Calculated properties

With r²SCAN, we obtain for the (10-1) surface of CuNbTe2 in P21/m (remark: on (10−1), O next to Nb, H to Nb and Te) a H₂O dissociation barrier relative to the adsorbed molecule at the r2SCAN level of 1.56 eV, an energy barrier for dissociating gaseous H₂O on the surface (r²SCAN) of 0.99 eV, a r2SCAN dissociative adsorption energy of H₂O (adjacent fragments) of 0.74 eV and a TS energy for H₂O bond scission calculated with the r2SCAN meta-GGA of 0.99 eV.

Calculations on the (101̄4) surface of Ti₂CN in R3̄m with r²SCAN (remark: on (10−14), O next to Ti, H to C and Ti) yield a H₂O dissociation barrier relative to the adsorbed molecule at the r2SCAN level of 0.47 eV and a TS energy for H₂O bond scission calculated with the r2SCAN meta-GGA of -0.145 eV.